First-principles data

Q: What does PBEsol give for a nearest-neighbor C_Ge–Hᵢ pair in alpha-germanium (at the measured lattice, charge -1, C3v symmetry)?
A: The bond length r(C–H) at the defect centre (64-site cell, one-point Brillouin-zone sampling) is 1.124 angstrom.

Task: estimate the r²SCAN+rVV10 result for a C atom (in C7H20NSi, which has no bond to the surface; bonded to 2 H, N and C; one of 2 alike) of reacted SiMe3(NEt2) (turned into C7H20NSi (with H from the slab, with no bond to the surface)) on SiO₂ (amorphous, 4.1 surface OH per nm²) (coverage 0.69 per nm²) (remark: one small patch, and a learned potential made the glass; the surface is metastable, as it has a lower form; other products may be lower).
Answer: bonded C–H distance 1.09 angstrom, bonded C–N distance 1.50 angstrom, length of the C–C bond 1.52 angstrom and height relative to the topmost heavy atom of the surface before adsorption 2.0 angstrom

Q: What does r²SCAN+rVV10 give for a C atom (in C2H6Ga; bonded to 3 H and Ga; one of 2 alike) of the adsorbed product of the step Si-H* + GaMe3 → Si-GaMe2* + CH4 on Si(100)-(2×1) with the dangling bond of every dimer atom saturated by one H (coverage 0.85 per nm²) (remark: the product may have lower forms)?
A: The bonded C–H distance is 1.09 angstrom, the bonded C–Ga distance is 1.96 angstrom and the height relative to the topmost heavy atom of the surface before adsorption is 3.6 angstrom.

Q: What does r²SCAN+rVV10 give for a C atom (bonded to 3 H and C) of intact adsorbed EtOH on bare (-111) surface of monoclinic HfO₂ (coverage 0.76 per nm²)?
A: The bonded C–H distance is 1.09 angstrom, the length of the C–C bond is 1.51 angstrom and the height relative to the topmost heavy atom of the surface before adsorption is 2.3 angstrom.

Task: estimate the r²SCAN+rVV10 result for a C atom (in C5H4; bonded to H and 2 C, and to 2 Mo of the surface; one of 2 alike) of the adsorbed product of the step C5H5* → C5H4* + H* (earlier: Cp is adsorbed alone) on clean Mo(110) (coverage 0.89 per nm²) (remark: the product may have lower forms).
Answer: bonded C–H distance 1.11 angstrom, shortest C–C bond length 1.44 angstrom, longest C–C bond length 1.45 angstrom, smallest r(C–Mo) to a substrate atom 2.28 angstrom, longest C–Mo(surf) bond length 2.46 angstrom and height relative to the topmost heavy atom of the surface before adsorption 2.0 angstrom

Task: estimate the r²SCAN+rVV10 result for a C atom (bonded to 3 H and C; the lower in binding energy of 2 such; one of 2 alike) of gaseous bis(1-dimethylamino-2-methyl-2-propoxo)germanium (Ge(dmamp)2) (isolated molecule).
Answer: bonded C–H distance 1.09 angstrom and length of the C–C bond 1.53 angstrom

Q: What does r²SCAN+rVV10 give for a C atom (in C2H6N; bonded to 3 H and N) of the adsorbed product of the step SiMe3(NMe2) → SiMe3* + NMe2* on adsorbate-free hexagonal La₂O₃(0001) (coverage 0.83 per nm²) (remark: the product may have lower forms)?
A: The bonded C–H distance is 1.10 angstrom, the bonded C–N distance is 1.45 angstrom and the height relative to the topmost heavy atom of the surface before adsorption is 2.3 angstrom.

Q: What does r²SCAN+rVV10 give for a C atom (in C2H6N; bonded to 3 H and N; one of 4 alike) of reacted Sn(NMe2)4 (split into C4H12N2Sn (on W) and 2 × C2H6N (on W)) on clean W(110) (coverage 0.88 per nm²) (remark: other products may be lower)?
A: The bonded C–H distance is 1.10 angstrom, the bonded C–N distance is 1.47 angstrom and the height relative to the topmost heavy atom of the surface before adsorption is 2.8 angstrom.